CH3C(CH)O/Ir(211) | RPBE//rev-vdW-DF2 (remark: the same calculation in rev-vdW-DF2 missed its lab check) | reaction energy to form it from the gases CH4, H2O and H2 2.95 eV
low-density amorphous InGaZnO4 (4.75 g/cm³) containing one interstitial N2 molecule, void-adjacent site where it sits as molecular N2 in charge state 0, neither N bonded to a metal, EF at the CBM, relative to N2 gas | HISS (remark: a learned potential made the glass; not checked against measurements; without dispersion; one site in one model) | E_f (q = 0) -0.13 eV